First-principles data

- vacuum-separated HfO2 (010) slab containing 6 cation planes and constructed from the non-centrosymmetric orthorhombic structure (space group Pca2_1), polar axis ∥ c, double-sided NH3 adsorption at 1 per 26 Å² per face: r2SCAN+rVV10 (remark: not checked against measurements; sensitive to the arrangement of H) magnitude of the vacuum-level step across the film 0.01 eV, ionisation potential shift relative to the clean slab (measured from the bulk valence band maximum, averaged over the two faces) -2.06 eV